DFT results

Crystal, System, Method, Remark, Result
parallel bilayer of InSe in AbbA AbbA stacking, "stacking listed bottom to top, anions in uppercase", optB86b-vdW, not checked against measurements; sensitive to the choice of valence shells, energy relative to AbbA BccB stacking 92.67 meV per unit cell; interlayer spacing between the facing atomic planes 3.765 Å
bilayer of GaSe-type In2SSe (S-In-In-Se from the bottom) on InSe with its upper layer shifted 5/12 of the cell's long diagonal from AbbA AbbA stacking, "sites lettered from the bottom, anions in capitals, strained to a common lattice, AbbA BccB is at 1/3", r2SCAN+rVV10, not checked against measurements, energy relative to AbbA BccB stacking 11.59 meV per unit cell; interlayer spacing between the facing atomic planes 3.130 Å; electrostatic potential step (vacuum above minus below) 147.3 mV